r²SCAN ΔSCF on r²SCAN+rVV10 geometries gives a surface Y atom (bonded to 5 O, and to Cl of the adsorbate; 1.5 Å below the adsorbate-free surface's top heavy atom; one of 3 alike) beside the adsorbed product of the step O-H* + TiCl4 → O-TiCl3* + HCl on hydroxylated bixbyite Y₂O₃(111) surface with 3.1 bridging OH groups per nm² (at a coverage of 0.52/nm²) (remark: its lab check passed, but had no case like this; the product may have lower forms; less sure for a transition metal in a compound) an Y 3d5/2 chemical shift referenced to the substrate's own Y 3d5/2 line of 0.39 eV, an initial-state contribution to the substrate-referenced yttrium 3d5/2 binding-energy shift of 0.42 eV and an Y 3d5/2 core-level shift from the substrate line (final-state part only) of -0.03 eV.